According to r2SCAN+rVV10, the band of the bend of OH bonded to two Hf (the 2nd highest in wavenumber of 5 such; 2 modes per cell) at the reacting site after the step (O)2HfCl2* + H2O → (O)2HfCl(OH)* + HCl (earlier: HfCl4 binds at O-H and loses Cl as HCl, then the grafted group loses Cl as HCl to another O-H) on hydroxylated (-111) face of monoclinic-phase HfO2 with singly coordinated OH at 2.3 nm⁻² and bridging OH at 2.3 nm⁻² (A_cell = 1.3 nm²) (remark: such values missed their lab check in r2SCAN+rVV10; the product may have lower forms) has a harmonic band position averaged over modes with intensities as weights of 928 1/cm and a harmonic freq. (deuterated, H → D) of 674 1/cm.

According to HSE06-D3(BJ)//r2SCAN+rVV10, the etch reaction 1/2 In2O3(s) + 3 HCl(g) + 2 CO(g) → InCl3(CO)2(g) + 1.5 H2O(g) of crystalline In2O3 (Ia-3) (remark: only r2SCAN+rVV10 has a lab check's verdict) has an energy change of the overall reaction per etched atom of -0.95 eV.

At the r2SCAN+rVV10 level, a C atom (bonded to 3 F, and to Cu of the surface) of intact adsorbed CF3 on uncovered (111) face of copper (θ = 1.14 nm⁻²) shows an interatomic distance between bonded C and F atoms of 1.37 Å, a d(C–Cu_surf) of 1.97 Å and a perpendicular height above the outermost heavy atom of the adsorbate-free substrate of 2.1 Å.

At the scalar-relativistic r2SCAN level, a single gas-phase pair of neutral K and Cd atoms (lowest electronic state found, unrestricted calculation) shows a net number of unpaired spins at a separation of 1.3 Å of 1, a net number of unpaired spins at a separation of 1.4 Å of 1, a net number of unpaired spins at a separation of 1.5 Å of 1, a net number of unpaired spins at a separation of 1.6 Å of 1, a net number of unpaired spins at a separation of 1.8 Å of 1 and a net number of unpaired spins at a separation of 2 Å of 1.

At the r2SCAN+rVV10 level, the reaction Ru(EtCp)2 → C14H17Ru* + H* (by C-H scission; Ru(EtCp)2 = bis(ethylcyclopentadienyl)ruthenium) on bare WC(0001), ending in W (slab cell with a surface area of 0.88 nm²) (remark: this method missed its lab check on barriers; crowded by its periodic images) shows a transition-state energy relative to the separated reactants of -2.66 eV.

At the DFT-PBEsol level, P42/nmc ZrO2 containing 6.25 cation% La, 6.25 cation% Al and compensating vacancies on 3.12% of O sites (unstressed, disorder represented by a single Zr28La2Al2O62 quasirandom cell) (remark: the same calculation in r2SCAN+rVV10 missed its lab check; the polar phase is strongly distorted; the tetragonal cell is distorted, and is tetragonal only on average) shows an energy relative to the polar orthorhombic Pca2_1 phase of -48.2 meV per formula unit.

At the transition-state theory on optB88-vdW//r2SCAN+rVV10 level, bis(ethylcyclopentadienyl)ruthenium adsorbed on a full inhibitor layer of iodoethane (bound by EtI → C2H4* + I* + ½ H2; 2.5 per nm²) on clean (0001) facet of Ru (slab cell with a surface area of 1.57 nm²) (remark: not checked against measurements; with estimated vibrations) shows an Arrhenius parameter Ea of molecular desorption at 250 °C of 0.94 eV, a lg(k_des/s⁻¹), molecular desorption, T = 150 °C of 7.0, a lg(k_des/s⁻¹), molecular desorption, T = 250 °C of 9.2 and a lg(k_des/s⁻¹), molecular desorption, T = 350 °C of 10.6.

At the r2SCAN+rVV10 level, the reaction Si-H* + SiMe3(NMe2) → Si-SiMe3* + HNMe2 (SiMe3(NMe2) = (dimethylamino)trimethylsilane) on (0001) surface of β-Si3N4 bearing 6.0 Si-H bonds and 6.0 NH groups per square nanometer (slab cell with a surface area of 1.50 nm²) shows a QTAIM charge of the reacting H atom at the transition state of 0.45 e and a QTAIM charge of the reacting N atom at the transition state of -1.33 e.